Computed values

r²SCAN run on Cs4HCl2Br (space group P2/m) finished: theoretical widest gap near the Fermi level = 3.636 eV, theoretical gap between filled and empty levels = 3.636 eV
HSE run on Ga2GeSe (space group I-42d), (110) surface, 10.1 Å film finished: electron affinity = 3.90 eV
PBEsol0 run on Zn5S3Te2 (space group R3m), bismuth on the sulfur site (BiS) (site 3 of 3), sublattice concentration 1/12 (remark: doubtful: the run may have ended in a false, metastable or unconverged electronic or spin state) finished: theoretical widest gap near the Fermi level = 1.219 eV, theoretical gap between filled and empty levels = 0.000 eV, net spin moment of the cell = 0.000 μB, largest spin moment on one atom = 0.048 μB
r2SCAN+D3(BJ)-ATM run on La4SbSe3 (space group Pmmm), sulfur on the selenium site (SSe) (site 2 of 2), sublattice concentration 1/12 finished: density of states within about 0.4 eV of the Fermi level = 0.565 states/eV per atom